Ga6AlSb7 (Cm) by PET-OMat-S (machine-learned potential) -> B0 46 GPa
GeBiSbTe4, 2D form by r2SCAN -> a 4.308 Å, mean nearest-neighbour distance 3.013 Å, thickness excluding van der Waals radii 10.93 Å